Relaxed structures from a DFT study of CHCHCHC adsorbed on Al/Ru-terminated RuAl(110)

They can include metastable forms and reference structures, such as a clean host or a free molecule. Learned potentials proposed many of the starting structures, and made any amorphous part.

A slab (Al32C4H3Ru32), relaxed in rev-vdW-DF2 with the first 32 atoms held:
71
Lattice="10.3674 0 0 -3.4558 9.7744 0 0 0 22.5" pbc="T T F"
Ru 0.864 1.222 6
Al 3.456 1.222 6
Ru 6.048 1.222 6
Al 8.639 1.222 6
Al 0 3.665 6
Ru 2.592 3.665 6
Al 5.184 3.665 6
Ru 7.776 3.665 6
Ru -0.864 6.109 6
Al 1.728 6.109 6
Ru 4.32 6.109 6
Al 6.912 6.109 6
Al -1.728 8.553 6
Ru 0.864 8.553 6
Al 3.456 8.553 6
Ru 6.048 8.553 6
Al 0 0 8.116
Ru 2.592 0 8.116
Al 5.184 0 8.116
Ru 7.776 0 8.116
Ru -0.864 2.444 8.116
Al 1.728 2.444 8.116
Ru 4.32 2.444 8.116
Al 6.912 2.444 8.116
Al -1.728 4.887 8.116
Ru 0.864 4.887 8.116
Al 3.456 4.887 8.116
Ru 6.048 4.887 8.116
Ru -2.592 7.331 8.116
Al 0 7.331 8.116
Ru 2.592 7.331 8.116
Al 5.184 7.331 8.116
Ru 0.853 1.227 10.21
Al 3.446 1.218 10.198
Ru 6.043 1.222 10.23
Al 8.637 1.226 10.197
Al 0.001 3.677 10.244
Ru 2.583 3.662 10.212
Al 5.186 3.665 10.211
Ru 7.777 3.659 10.216
Ru -0.863 6.119 10.227
Al 1.715 6.073 10.18
Ru 4.332 6.123 10.211
Al 6.925 6.097 10.204
Ru 0.882 8.534 10.241
Al -1.725 8.562 10.208
Al 3.48 8.581 10.194
Ru 6.048 8.551 10.217
Ru 2.505 0.07 12.295
Al 5.054 0.057 12.321
Ru 4.272 2.449 12.294
Ru 9.449 2.39 12.305
Al 3.532 4.843 12.307
Ru 6.094 4.884 12.3
Ru 2.652 7.257 12.306
Al 5.232 7.299 12.318
Ru 7.763 7.328 12.293
Al 6.877 2.438 12.368
Al 1.658 2.522 12.363
Al -1.675 4.87 12.363
Ru 0.929 4.979 12.388
Al -0.066 7.422 12.369
Ru 4.227 9.719 12.435
Al 6.852 9.756 12.356
C 2.894 8.785 13.607
C 1.368 6.656 13.84
H 1.081 5.575 14.201
C 2.174 8.704 14.811
C 1.382 7.538 14.944
H 2.243 9.453 15.607
H 0.861 7.311 15.88

A slab (Al32C4H3Ru32), relaxed in rev-vdW-DF2 with the first 32 atoms held:
71
Lattice="10.3674 0 0 -3.4558 9.7744 0 0 0 22.5" pbc="T T F"
Ru 0.864 1.222 6
Al 3.456 1.222 6
Ru 6.048 1.222 6
Al 8.639 1.222 6
Al 0 3.665 6
Ru 2.592 3.665 6
Al 5.184 3.665 6
Ru 7.776 3.665 6
Ru -0.864 6.109 6
Al 1.728 6.109 6
Ru 4.32 6.109 6
Al 6.912 6.109 6
Al -1.728 8.553 6
Ru 0.864 8.553 6
Al 3.456 8.553 6
Ru 6.048 8.553 6
Al 0 0 8.116
Ru 2.592 0 8.116
Al 5.184 0 8.116
Ru 7.776 0 8.116
Ru -0.864 2.444 8.116
Al 1.728 2.444 8.116
Ru 4.32 2.444 8.116
Al 6.912 2.444 8.116
Al -1.728 4.887 8.116
Ru 0.864 4.887 8.116
Al 3.456 4.887 8.116
Ru 6.048 4.887 8.116
Ru -2.592 7.331 8.116
Al 0 7.331 8.116
Ru 2.592 7.331 8.116
Al 5.184 7.331 8.116
Ru 0.842 1.193 10.179
Al 3.456 1.243 10.23
Ru 6.033 1.238 10.227
Al 8.617 1.206 10.168
Ru 7.779 3.649 10.232
Ru 2.569 3.682 10.231
Al 5.165 3.67 10.236
Ru -0.829 6.083 10.229
Al 1.736 6.115 10.243
Ru 4.334 6.142 10.167
Al 6.927 6.111 10.199
Al -1.722 8.527 10.214
Ru 0.866 8.557 10.211
Al 3.461 8.579 10.226
Ru 6.054 8.551 10.197
Al 0.001 3.643 10.257
Ru 7.822 0.116 12.317
Al 1.584 2.228 12.258
Al 6.786 2.498 12.345
Al -1.724 4.901 12.28
Ru 6.082 4.954 12.296
Al 3.554 5.083 12.253
Ru 7.758 7.307 12.313
Ru 2.577 7.421 12.306
Al 5.155 7.41 12.328
Al -3.422 9.722 12.344
Ru -0.818 9.705 12.289
Al 5.205 0.086 12.356
Ru 9.471 2.379 12.435
Ru 4.136 2.575 12.434
Al 0.001 7.283 12.352
Ru 0.946 4.833 12.513
C 2.64 3.521 13.402
C -0.449 3.707 13.941
H -1.402 3.988 14.443
C 2.024 4.257 14.444
C 0.614 4.312 14.687
H 2.635 4.907 15.086
H 0.321 4.987 15.501

A slab (Al32C4H3Ru32), relaxed in rev-vdW-DF2 with the first 32 atoms held:
71
Lattice="10.3674 0 0 -3.4558 9.7744 0 0 0 22.5" pbc="T T F"
Ru 0.864 1.222 6
Al 3.456 1.222 6
Ru 6.048 1.222 6
Al 8.639 1.222 6
Al 0 3.665 6
Ru 2.592 3.665 6
Al 5.184 3.665 6
Ru 7.776 3.665 6
Ru -0.864 6.109 6
Al 1.728 6.109 6
Ru 4.32 6.109 6
Al 6.912 6.109 6
Al -1.728 8.553 6
Ru 0.864 8.553 6
Al 3.456 8.553 6
Ru 6.048 8.553 6
Al 0 0 8.116
Ru 2.592 0 8.116
Al 5.184 0 8.116
Ru 7.776 0 8.116
Ru -0.864 2.444 8.116
Al 1.728 2.444 8.116
Ru 4.32 2.444 8.116
Al 6.912 2.444 8.116
Al -1.728 4.887 8.116
Ru 0.864 4.887 8.116
Al 3.456 4.887 8.116
Ru 6.048 4.887 8.116
Ru -2.592 7.331 8.116
Al 0 7.331 8.116
Ru 2.592 7.331 8.116
Al 5.184 7.331 8.116
Ru 0.86 1.211 10.209
Al 3.468 1.222 10.226
Ru 6.043 1.228 10.228
Al 8.634 1.227 10.225
Ru 2.616 3.701 10.176
Al 5.203 3.673 10.18
Ru 7.785 3.654 10.213
Ru -0.858 6.1 10.217
Al 1.721 6.13 10.207
Ru 4.314 6.105 10.209
Al 6.902 6.105 10.225
Al -1.741 8.533 10.207
Al 3.445 8.54 10.222
Ru 0.841 8.568 10.224
Ru 6.034 8.552 10.209
Al -0.022 3.672 10.253
Al 1.719 2.561 12.102
Ru 6.004 4.799 12.302
Al 8.566 4.913 12.288
Al -0.036 7.337 12.338
Ru 2.543 7.294 12.32
Ru 7.749 7.348 12.304
Al 1.786 9.733 12.303
Ru 4.354 9.74 12.304
Al 0.004 0.015 12.353
Ru 2.592 0.042 12.39
Ru 4.289 2.447 12.441
Al 6.964 2.399 12.352
Ru 0.872 4.861 12.443
Al 3.446 4.905 12.359
Al 5.167 7.283 12.362
Ru -0.831 2.462 12.467
C 2.998 1.592 13.58
C 0.372 3.444 13.905
C 1.818 1.235 14.278
C 0.561 2.08 14.34
H -0.154 4.079 14.641
H 1.896 0.543 15.125
H -0.044 1.79 15.208

A slab (Al32C4H3Ru32), relaxed in rev-vdW-DF2 with the first 32 atoms held:
71
Lattice="10.3674 0 0 -3.4558 9.7744 0 0 0 22.5" pbc="T T F"
Ru 0.864 1.222 6
Al 3.456 1.222 6
Ru 6.048 1.222 6
Al 8.639 1.222 6
Al 0 3.665 6
Ru 2.592 3.665 6
Al 5.184 3.665 6
Ru 7.776 3.665 6
Ru -0.864 6.109 6
Al 1.728 6.109 6
Ru 4.32 6.109 6
Al 6.912 6.109 6
Al -1.728 8.553 6
Ru 0.864 8.553 6
Al 3.456 8.553 6
Ru 6.048 8.553 6
Al 0 0 8.116
Ru 2.592 0 8.116
Al 5.184 0 8.116
Ru 7.776 0 8.116
Ru -0.864 2.444 8.116
Al 1.728 2.444 8.116
Ru 4.32 2.444 8.116
Al 6.912 2.444 8.116
Al -1.728 4.887 8.116
Ru 0.864 4.887 8.116
Al 3.456 4.887 8.116
Ru 6.048 4.887 8.116
Ru -2.592 7.331 8.116
Al 0 7.331 8.116
Ru 2.592 7.331 8.116
Al 5.184 7.331 8.116
Ru 0.871 1.215 10.204
Al 3.455 1.222 10.223
Ru 6.056 1.211 10.218
Al 8.653 1.241 10.185
Al 0.008 3.66 10.224
Ru 2.601 3.66 10.204
Al 5.19 3.664 10.218
Ru 7.769 3.672 10.204
Ru -0.872 6.113 10.205
Al 1.714 6.089 10.185
Ru 4.308 6.097 10.214
Al -1.724 8.547 10.218
Ru 0.877 8.548 10.218
Al 3.454 8.554 10.224
Ru 6.055 8.568 10.213
Al 6.925 6.1 10.256
Al 5.249 7.286 12.183
Al 0.012 0.002 12.346
Al 5.124 0.042 12.311
Ru 9.485 2.401 12.297
Ru 4.336 2.467 12.309
Al 6.913 2.466 12.345
Al -1.668 4.845 12.275
Ru 0.898 4.919 12.298
Al 3.458 4.875 12.345
Al -0.021 7.322 12.345
Ru -0.882 9.751 12.309
Al 1.727 2.444 12.355
Ru 6.044 4.896 12.431
Ru 2.601 7.349 12.392
Ru 7.765 7.33 12.432
Ru 4.305 9.758 12.393
C 3.875 8.254 13.562
C 6.381 6.482 13.91
H 7.189 5.913 14.405
C 4.417 7.863 14.822
C 5.545 7.066 14.941
H 3.915 8.21 15.731
H 5.857 6.839 15.967

A slab (Al32C4H3Ru32), relaxed in rev-vdW-DF2 with the first 32 atoms held:
71
Lattice="10.3674 0 0 -3.4558 9.7744 0 0 0 22.5" pbc="T T F"
Ru 0.864 1.222 6
Al 3.456 1.222 6
Ru 6.048 1.222 6
Al 8.639 1.222 6
Al 0 3.665 6
Ru 2.592 3.665 6
Al 5.184 3.665 6
Ru 7.776 3.665 6
Ru -0.864 6.109 6
Al 1.728 6.109 6
Ru 4.32 6.109 6
Al 6.912 6.109 6
Al -1.728 8.553 6
Ru 0.864 8.553 6
Al 3.456 8.553 6
Ru 6.048 8.553 6
Al 0 0 8.116
Ru 2.592 0 8.116
Al 5.184 0 8.116
Ru 7.776 0 8.116
Ru -0.864 2.444 8.116
Al 1.728 2.444 8.116
Ru 4.32 2.444 8.116
Al 6.912 2.444 8.116
Al -1.728 4.887 8.116
Ru 0.864 4.887 8.116
Al 3.456 4.887 8.116
Ru 6.048 4.887 8.116
Ru -2.592 7.331 8.116
Al 0 7.331 8.116
Ru 2.592 7.331 8.116
Al 5.184 7.331 8.116
Ru 0.87 1.212 10.205
Al 3.467 1.239 10.221
Ru 6.047 1.218 10.208
Al 8.639 1.219 10.228
Al -0.023 3.638 10.191
Al 5.176 3.642 10.235
Ru 2.576 3.676 10.236
Ru 7.76 3.668 10.203
Ru -0.839 6.098 10.22
Al 1.742 6.125 10.22
Ru 4.331 6.113 10.219
Al 6.929 6.118 10.216
Al -1.736 8.543 10.209
Ru 0.867 8.553 10.222
Al 3.466 8.563 10.168
Ru 6.048 8.552 10.204
Ru 2.554 0.019 12.284
Al 5.138 0.035 12.328
Al 10.322 0.009 12.345
Al 6.899 2.396 12.318
Ru 9.482 2.447 12.306
Al -1.722 4.896 12.345
Al 3.558 4.883 12.294
Ru 6.111 4.873 12.294
Ru -2.583 7.344 12.32
Al 5.231 7.31 12.342
Al -0.033 7.389 12.313
Ru 4.26 9.704 12.3
Al 1.683 2.453 12.351
Ru 4.254 2.488 12.436
Ru 0.842 4.912 12.357
Ru 2.626 7.335 12.417
C 1.993 5.953 13.567
C 3.584 3.337 14.178
C 1.676 4.984 14.557
H 4.337 2.795 14.788
C 2.643 3.983 14.955
H 0.89 5.222 15.281
H 2.631 3.735 16.025
